The (101) surface of Pr3NbO7 in Cmcm (ending in half a plane of O over O and O) was studied in r2SCAN meta-GGA (remark: 4f levels left out), where its occupied surface-state level above the bulk VBM equals 0.16 eV and its mean tensile surface stress (τ11 + τ22)/2 equals 0.8 N/m.
The (130) surface of AgSnO(PO4) in C2/c (terminated by 2 O, with 2 O and O beneath) was studied in r2SCAN meta-GGA, where its occupied surface-state level above the bulk VBM equals 0.20 eV, its surface LUMO depth below the bulk conduction band minimum equals 0.89 eV and its mean tensile surface stress (τ11 + τ22)/2 equals 2.1 N/m.
The (001) surface of NdBO3 in Pnma (ending in O over Nd) was studied in r2SCAN meta-GGA (remark: 4f levels left out), where its occupied surface-state level above the bulk VBM equals 0.21 eV, its surface LUMO depth below the bulk conduction band minimum equals 0.76 eV and its mean tensile surface stress (τ11 + τ22)/2 equals 0.7 N/m.
the RbCeSe2 (10-11) surface in R-3m (terminated by half a layer of Rb, with Se beneath) was studied in r2SCAN+rVV10, where its occupied surface-state level above the bulk VBM equals 0.17 eV and its mean tensile surface stress (τ11 + τ22)/2 equals 0.3 N/m.